DFT results

When a vacant oxygen site in ScTiSbO6 (space group #163) (Δμ at the growth limit of lowest defect ΔH_f) is calculated with r2SCAN with HSE06 band edges (remark: further charges may be stable), the formation energy (charge +2, Fermi level at VBM) is -3.20 eV, the formation energy (charge +1, Fermi level at VBM) is -0.61 eV and the formation energy (charge 0, Fermi level at VBM) is 1.61 eV.

When Sm on Hf's site in Hf2ON2 (space group I4/mmm) (in the growth that favours it most) is calculated with r2SCAN with HSE06 band edges (remark: further charges may be stable), the formation energy (charge +1, Fermi level at VBM) is 4.15 eV, the formation energy (charge 0, Fermi level at VBM) is 3.70 eV and the formation energy (charge -1, Fermi level at VBM) is 3.79 eV.